Computed values

crystal, symmetry, system, theory, largest shift of a host atom [Å]
MgZnO2, P3m1, "point defect Li_i^{×}, 32-atom simulation cell", DFT-PBE, 0.140
Hf2GeSiO8, I-4, "point defect F_i^{×}, 24-atom simulation cell", DFT-PBEsol, 0.611
LiC, Immm, "point defect C_i^{×}, 32-atom simulation cell", DFT-PBE, 0.999
Na2Zn2AsSb, P4mm, "neutral Na interstitial, 24-atom cell", DFT-PBEsol, 0.430
nickel(II) sulfide, P-3m1, "point defect N_i^{×}, 36-atom simulation cell", DFT-PBE, 0.738
Hf5CN4, R-3m, "point defect H_i^{×}, 30-atom simulation cell", DFT-PBEsol, 0.128
MoSi2-type FeAl2, I4/mmm, "point defect O_i^{×}, 27-atom simulation cell", DFT-PBEsol, 0.300
BaSrTi2O6, I4mm, "neutral H interstitial, 30-atom cell", DFT-PBEsol, 0.275
γ-copper iodide, F-43m, "point defect I_i^{×}, 32-atom simulation cell", DFT-r2SCAN, 0.790
body-centered cubic potassium, -, "point defect K_i^{×}, 32-atom simulation cell", DFT-PBEsol, 1.823
trigonal tellurium, -, "point defect H_i^{×}, 27-atom simulation cell", DFT (LDA), 0.372
Ga3AsSb2, P3m1, "point defect Ga_i^{×}, 24-atom simulation cell", DFT-PBE, 0.141
cesium hexaiodostannate, Fm-3m, "point defect Ne_i^{×}, 36-atom simulation cell", DFT-r2SCAN, 0.040
CdZnO2, P3m1, "point defect Zn_i^{×}, 36-atom simulation cell", DFT-PBE, 0.271
WMoSe4, P-6m2, "point defect Se_i^{×}, 24-atom simulation cell", PBE+D3(BJ), 0.324
B3NP2, Imm2, "point defect O_i^{×}, 30-atom simulation cell", DFT-r2SCAN, 0.554
MgCdZnO3, P3m1, "point defect Li_i^{×}, 36-atom simulation cell", DFT-PBEsol, 0.174
Si6Ge3CSn2, P1, "point defect C_Si^{×} (site 5 of 6), 36-atom simulation cell", DFT-PBEsol, 0.390
C, Fd-3m, "neutral H interstitial, 32-atom cell", DFT-PBE, 0.356
Si4GeC3, P-43m, "neutral C interstitial, 32-atom cell", DFT-PBE, 0.671
trigonal Se, P3221, "neutral H interstitial, 27-atom cell", r2SCAN+D3(BJ), 0.306
magnesium oxide, P42/mnm, "point defect Mg_i^{×}, 32-atom simulation cell", DFT (LDA), 0.558
Pb2SnTiO6, P4mm, "point defect Li_i^{×}, 30-atom simulation cell", DFT-PBEsol, 0.568
Mg14ZnAl, Amm2, "neutral O interstitial, 32-atom cell", DFT-PBE, 0.085